Calculated properties

According to r2SCAN+SOC, tetragonal HfZr₄C₅(110) surface in I4/mmm, No. 139 (7.0 Å thick film) (remark: doubtful: it includes the strain energy of another functional's geometry) has a γ_surf of 1.8 J m⁻². At the DFT-HSE06 level, Re substituting for Sb (next to 6 Se) in Sb2Se2Te in R3m (25% Re) (remark: doubtful) shows a total spin moment per cell of 0.375 μ_B and a maximum local spin moment of 0.336 μ_B.